Q: What does PBEsol (partly with r2SCAN force constants) + T-matrix and Boltzmann transport give for a La atom occupying a C lattice site in 4H-SiC (space group P63mc, #186) (4H, C(h) site, q = -1, La off-center, no phonon–carrier scattering, orientational average) (remark: the same calculation in r2SCAN missed its lab check on dopants that give free carriers; the defect's scattering is probably a little low; from a small supercell, whose images affect the defect strongly)?
A: The number density of defects degrading the 300 K lattice thermal conductivity by 10% is 9.1e+17 per cm³ and the number density of defects degrading the 300 K lattice thermal conductivity by 50% is 1.9e+19 per cm³.